Computed values

1. Cr2VNb2N5 in P1, P1 order: GAM (remark: doubtful: it includes the strain energy of another functional's geometry) formation energy per atom -0.14 eV/atom
2. Pd2Ge in I4/mmm: DFT-r2SCAN density 9.592 g/cm³, ⟨dNN⟩ 2.527 Å, cell length a 4.002 Å, unit-cell parameter c 6.172 Å, minimum nearest-neighbour distance for Pd 2.527 Å [experiment: Pd2Ge (Fe2P type, P-62m): density = 10.69 g/cm³ (X-ray density)]
3. Ti6CuP2 in P-62m: DFT-PBEsol calculated band-gap energy 0.00 eV
4. ordered HgSe0.75S0.25 in Cc: r2SCAN+D4 absorption edge at α = 10 μm⁻¹ 2.363 eV, refractive index at a wavelength of 589 nm 3.553, optical constant k at λ = 589 nm 0.298, refractive index at a wavelength of 193 nm 1.224, optical constant k at λ = 193 nm 1.904